## LaSnBi (Cmcm), (131) face
r2SCAN+rVV10 results
E_vac − EF: 3.77 eV

## LaNi4Ga (P-6m2), (21-32) face, non-spin-polarized
r²SCAN results
surface energy: 1.65 J/m2

## Ca5Zn3 (I4/mcm)
r²SCAN results
mean atomic volume: 29.4 Å3/atom

## Sc3OsCu2 (P-3m1), (01-11) face
r²SCAN results
surface energy: 1.60 J/m2

## TiWP2 (P-3m1)
r²SCAN results
mean atomic volume: 14.7 Å3/atom

## CALYO (CaYAlO4) (Aem2)
r²SCAN results
formation energy from the elements: -3.50 eV atom⁻¹

## tetraarsenic pentasulfide (As4S5) (P2_1/m), (101) face
r2SCAN+rVV10 results
surface energy: 0.21 J/m2

## Ti6TlSb (Pm-3)
r²SCAN results
highest Γ-point phonon frequency without LO–TO splitting: 313 cm-1

## Mg2GaSbO6 (R3), substrate: sapphire(0001)
r²SCAN results
film strain on (0001) sapphire in the best-matching simple epitaxial relationship: 7.1 %
ε_misfit (best symmetry-preserving match on α-Al₂O₃(0001)): 7.1 %
misfit strain for the best simple symmetry-preserving match to sapphire(0001): 7.1 %

## Fe7Al3 (C2/m)
r²SCAN results
formation energy from the elements: -0.17 eV atom⁻¹

## Ca5Ni3 (I4/mcm), (001) surface, no spin
r²SCAN results
surface energy: 0.59 J/m2

## ScHf2N3 (P-3m1)
r²SCAN results
net magnetic moment μ: 0.00 μB per atom